Q: What does SevenNet-l3i5 (machine-learned potential) give for BaOsF6 (R-3m)?
A: The lowest optical phonon frequency at Γ (imaginary shown as negative) is -35.08 cm-1.

Task: estimate the DFT (PBEsol) result for Li2RaPbSe4 (I-42m, no. 121).
Answer: mean atomic volume 27.8 Å3/atom

Task: estimate the DFT (PBEsol) result for trigonal Fe<sub>2</sub>In<sub>3</sub> (No. 164) ((0001)-plane biaxial strain: +2%, cell clamped out of plane).
Answer: density of electronic states g(E) within roughly 0.2 eV on either side of the Fermi level 0.472 states/eV per atom, spin polarization ratio near the Fermi energy -43.12 %, largest local magnetic moment (spin contribution) 2.341 μ_B, energy difference ΔE with respect to the unstrained lattice 9.189 meV atom⁻¹ and ⟨σ<sub>∥</sub>⟩ (tension positive) 4.198 GPa

Q: What does DFT (PBEsol) give for tetragonal Zr<sub>6</sub>Co<sub>4</sub>AgAu (No. 139)?
A: The mean atomic volume is 16.7 Å3/atom.

Q: What does r2SCAN+rVV10 give for hexagonal ZrTe<sub>2</sub> (No. 186) (under uniaxial strain of +3.6% in the [11-20] direction)?
A: The density of electronic states g(E) within roughly 0.2 eV on either side of the Fermi level is 0.224 states/eV per atom.

Task: estimate the vdW-DF-C09 result for TaS3 (Cmcm).
Answer: density of electronic states g(E) within roughly 0.2 eV on either side of the Fermi level 0.223 states/eV per atom

Q: What does HSE06+D3 give for monoclinic C<sub>4</sub>Cl<sub>6</sub>Ge<sub>2</sub>O<sub>4</sub>Ru (No. 14) (under 2 GPa)?
A: The distance from O to its farthest first-shell neighbor is 1.131 Å and the (V − V<sub>0</sub>)/V<sub>0</sub> is -14.25 %.

Q: What does r2SCAN meta-GGA give for cubic Sn<sub>3</sub>CdS<sub>4</sub> (No. 221)?
A: The a is 5.722 Å, the volumetric mass density is 5.291 g/cc, the average distance from each atom to its closest neighbor is 2.861 Å, the shortest bond length from Sn to its first coordination sphere is 2.861 Å and the distance from Sn to its farthest first-shell neighbor is 2.861 Å.

Task: estimate the LDA (VWN) result for cubic WNi<sub>7</sub> (No. 225) (under uniaxial strain of +1.6% in the [111] direction).
Answer: density of electronic states g(E) within roughly 0.2 eV on either side of the Fermi level 1.154 states/eV per atom

Q: What does r2SCAN meta-GGA give for NiTeMoO6 (P21212) (remark: not the ground state)?
A: The net magnetic moment μ is 0.22 μ_B/atom.

Q: What does ωB97X give for rhombohedral CdCN<sub>2</sub> (No. 166)?
A: The theoretical band gap is 8.30 eV.

Task: estimate the DFT (PBEsol) result for CeFe2Mg3 (P6/mmm) (cell parameters taken from CeFe2Al3) (remark: doubtful).
Answer: density of electronic states g(E) within roughly 0.4 eV on either side of the Fermi level 1.809 states/eV per atom and largest local magnetic moment (spin contribution) 1.753 μ_B

Task: estimate the PET-OMat-S (machine-learned potential) result for Co4SiGe (Pmn21).
Answer: mean atomic volume 11.1 Å3/atom

Task: estimate the DFT (PBEsol) result for orthorhombic MgMn<sub>2</sub>NP (No. 63).
Answer: ΔH<sub>f</sub> -0.67 eV atom⁻¹

Task: estimate the PET-OMat-S (machine-learned potential) result for orthorhombic ordered SnHg<sub>3</sub>Se<sub>3</sub>Te<sub>0.5</sub>S<sub>0.5</sub> (No. 44) (remark: without LO-TO splitting).
Answer: highest phonon wavenumber at q = 0 (without LO–TO splitting) 189 cm-1

Task: estimate the BEEF-vdW result for tetragonal CaCoSb<sub>2</sub> (No. 129) (under 6 GPa).
Answer: net magnetic moment μ 0.15 μ_B/atom